DFT results

HSE06 + spin-orbit coupling gives conduction-band electrons in Sn2Mg3Ba [C2/m] a thermoelectric power at 600 K and a carrier density of 1e+18 cm⁻³ of 18 μV/K, a thermoelectric power at 600 K and a carrier density of 1e+19 cm⁻³ of 18 μV/K, a thermoelectric power at 600 K and a carrier density of 1e+20 cm⁻³ of 16 μV/K and a thermoelectric power at 600 K and a carrier density of 1e+21 cm⁻³ of -11 μV/K. HSE06 + spin-orbit coupling predicts that valence-band holes in GaAg2BS4 [I-4] has a thermoelectric power at 600 K and a carrier density of 1e+18 cm⁻³ of 732 μV/K, a thermoelectric power at 600 K and a carrier density of 1e+19 cm⁻³ of 534 μV/K, a thermoelectric power at 600 K and a carrier density of 1e+20 cm⁻³ of 339 μV/K and a thermoelectric power at 600 K and a carrier density of 1e+21 cm⁻³ of 168 μV/K. r2SCAN + spin-orbit coupling gives valence-band holes in MgCaS2 [R-3m] a thermoelectric power at 600 K and a carrier density of 1e+18 cm⁻³ of 619 μV/K, a thermoelectric power at 600 K and a carrier density of 1e+19 cm⁻³ of 423 μV/K, a thermoelectric power at 600 K and a carrier density of 1e+20 cm⁻³ of 245 μV/K and a thermoelectric power at 600 K and a carrier density of 1e+21 cm⁻³ of 120 μV/K. r2SCAN + spin-orbit coupling gives conduction-band electrons in thallium formate [Pnna] a thermoelectric power at 600 K and a carrier density of 1e+18 cm⁻³ of -618 μV/K, a thermoelectric power at 600 K and a carrier density of 1e+19 cm⁻³ of -422 μV/K, a thermoelectric power at 600 K and a carrier density of 1e+20 cm⁻³ of -239 μV/K and a thermoelectric power at 600 K and a carrier density of 1e+21 cm⁻³ of -98 μV/K. r2SCAN + spin-orbit coupling predicts that electrons in CaZnGe [P-6m2] (remark: The undoped crystal's own electrons and holes change the coefficient by 10 μV/K or more up to 10²¹ per cm³ at 300 K, up to 10²¹ at 600 K and up to 10²¹ at 900 K, and the second set's often at heavier doping and lower temperature too. Those values, of which some even have their sign reversed, hang on the overlap, and on giving electrons and holes the same relaxation time. r2SCAN can close a real gap. HSE06 gives these bands no gap) has a thermoelectric power at 600 K and a carrier density of 1e+18 cm⁻³ of -7 μV/K, a thermoelectric power at 600 K and a carrier density of 1e+19 cm⁻³ of -7 μV/K, a thermoelectric power at 600 K and a carrier density of 1e+20 cm⁻³ of -7 μV/K and a thermoelectric power at 600 K and a carrier density of 1e+21 cm⁻³ of -6 μV/K. r2SCAN + spin-orbit coupling gives valence-band holes in Cu2ZrP2 [P-3m1] (remark: The undoped crystal's own electrons and holes change the coefficient by 10 μV/K or more up to 10²¹ per cm³ at 300 K, up to 10²¹ at 600 K and up to 10²¹ at 900 K, and the second set's often at heavier doping and lower temperature too. Those values, of which some even have their sign reversed, hang on the overlap, and on giving electrons and holes the same relaxation time. r2SCAN can close a real gap. HSE06 gives these bands no gap) a thermoelectric power at 600 K and a carrier density of 1e+18 cm⁻³ of -3 μV/K, a thermoelectric power at 600 K and a carrier density of 1e+19 cm⁻³ of -3 μV/K, a thermoelectric power at 600 K and a carrier density of 1e+20 cm⁻³ of -2 μV/K and a thermoelectric power at 600 K and a carrier density of 1e+21 cm⁻³ of 6 μV/K. r2SCAN + spin-orbit coupling predicts that electrons in BiIn3S4 [Cc] (remark: The undoped crystal's own electrons and holes change the coefficient by 10 μV/K or more up to 10¹⁸ per cm³ at 900 K, and the second set's often at heavier doping and lower temperature too. Those values hang on the gap, and on giving electrons and holes the same relaxation time. r2SCAN usually makes a gap too narrow. HSE06 gives these bands a gap of 1.05 eV) has a thermoelectric power at 600 K and a carrier density of 1e+18 cm⁻³ of -429 μV/K, a thermoelectric power at 600 K and a carrier density of 1e+19 cm⁻³ of -237 μV/K and a thermoelectric power at 600 K and a carrier density of 1e+20 cm⁻³ of -88 μV/K. HSE06 + spin-orbit coupling gives conduction-band electrons in SnCdAsP [Cc] a thermoelectric power at 600 K and a carrier density of 1e+18 cm⁻³ of -237 μV/K and a thermoelectric power at 600 K and a carrier density of 1e+19 cm⁻³ of -92 μV/K. r2SCAN + spin-orbit coupling gives electrons in Mg2HgCdS4 [I-42m] a thermoelectric power at 600 K and a carrier density of 1e+18 cm⁻³ of -392 μV/K, a thermoelectric power at 600 K and a carrier density of 1e+19 cm⁻³ of -203 μV/K and a thermoelectric power at 600 K and a carrier density of 1e+20 cm⁻³ of -67 μV/K. HSE06 + spin-orbit coupling predicts that valence-band holes in strontium lanthanum aluminate [I4mm] has a thermoelectric power at 600 K and a carrier density of 1e+18 cm⁻³ of 787 μV/K, a thermoelectric power at 600 K and a carrier density of 1e+19 cm⁻³ of 589 μV/K, a thermoelectric power at 600 K and a carrier density of 1e+20 cm⁻³ of 392 μV/K and a thermoelectric power at 600 K and a carrier density of 1e+21 cm⁻³ of 200 μV/K. r2SCAN + spin-orbit coupling predicts that conduction-band electrons in CdCu2GeTe3Se [Cm] (remark: The undoped crystal's own electrons and holes change the coefficient by 10 μV/K or more up to 10¹⁹ per cm³ at 300 K, up to 10¹⁹ at 600 K and up to 10²⁰ at 900 K, and the second set's often at heavier doping and lower temperature too. Those values hang on the gap, and on giving electrons and holes the same relaxation time. r2SCAN usually makes a gap too narrow. HSE06 gives these bands a gap of 0.52 eV) has a thermoelectric power at 600 K and a carrier density of 1e+18 cm⁻³ of -53 μV/K, a thermoelectric power at 600 K and a carrier density of 1e+19 cm⁻³ of -106 μV/K and a thermoelectric power at 600 K and a carrier density of 1e+20 cm⁻³ of -102 μV/K. HSE06 + spin-orbit coupling gives conduction-band electrons in pyrargyrite (silver thioantimonite) [R3c] a thermoelectric power at 600 K and a carrier density of 1e+18 cm⁻³ of -589 μV/K, a thermoelectric power at 600 K and a carrier density of 1e+19 cm⁻³ of -392 μV/K, a thermoelectric power at 600 K and a carrier density of 1e+20 cm⁻³ of -208 μV/K and a thermoelectric power at 600 K and a carrier density of 1e+21 cm⁻³ of -73 μV/K. HSE06 + spin-orbit coupling predicts that conduction-band electrons in sodalite-type tetracalcium trialuminate has a thermoelectric power at 600 K and a carrier density of 1e+18 cm⁻³ of -488 μV/K, a thermoelectric power at 600 K and a carrier density of 1e+19 cm⁻³ of -292 μV/K and a thermoelectric power at 600 K and a carrier density of 1e+20 cm⁻³ of -120 μV/K. r2SCAN + spin-orbit coupling predicts that valence-band holes in tungsten trioxide [P21/c] has a thermoelectric power at 600 K and a carrier density of 1e+18 cm⁻³ of 807 μV/K, a thermoelectric power at 600 K and a carrier density of 1e+19 cm⁻³ of 609 μV/K, a thermoelectric power at 600 K and a carrier density of 1e+20 cm⁻³ of 411 μV/K and a thermoelectric power at 600 K and a carrier density of 1e+21 cm⁻³ of 220 μV/K. HSE06 + spin-orbit coupling gives electrons in h-MgO [P63/mmc] a thermoelectric power at 600 K and a carrier density of 1e+18 cm⁻³ of -458 μV/K, a thermoelectric power at 600 K and a carrier density of 1e+19 cm⁻³ of -263 μV/K and a thermoelectric power at 600 K and a carrier density of 1e+20 cm⁻³ of -99 μV/K. HSE06 + spin-orbit coupling predicts that valence-band holes in SrP2 [P21/c] has a thermoelectric power at 600 K and a carrier density of 1e+18 cm⁻³ of 612 μV/K, a thermoelectric power at 600 K and a carrier density of 1e+19 cm⁻³ of 414 μV/K, a thermoelectric power at 600 K and a carrier density of 1e+20 cm⁻³ of 222 μV/K and a thermoelectric power at 600 K and a carrier density of 1e+21 cm⁻³ of 83 μV/K.